Calculated properties

| compound | space group | system | method | energy of substitution [eV] |
|---|---|---|---|---|
| ordered AlAs$_{0.75}$Sb$_{0.25}$ | #8 | silicon on the arsenic site (site 3 of 4), substitution level 1/12 | DFT-PBEsol | 1.73 |